Formula  Symmetry  System  Functional  Calculated band gap [eV]
Ag$_{4}$Cu$_{3}$ (0 0 1) surface  C2/m, no. 12  7.5 Å thin film  HSE  0.0